Simulation summary

Within r2SCAN, tetragonal AlGa3La2Ni4 [P-4m2, no. 115] is found to have an electric field gradient V_zz at La of 2.31 ×10²¹ V/m², a lanthanum electric field gradient (EFG) asymmetry parameter of 0.18, a magnitude of C_Q(La) of 11.5 MHz, a highest zero-field quadrupole resonance frequency of the La nuclei of 2.46 MHz, an electric field gradient V_zz at Al of -0.67 ×10²¹ V/m² and an aluminum electric field gradient (EFG) asymmetry parameter of 0.00. Within r2SCAN+rVV10, rhombohedral Ba5La3Te8 [R-3m, no. 166] is found to have an electric field gradient V_zz at La of 0.72 ×10²¹ V/m², a lanthanum electric field gradient (EFG) asymmetry parameter of 0.61, a magnitude of C_Q(La) of 3.60 MHz and a highest zero-field quadrupole resonance frequency of the La nuclei of 0.741 MHz.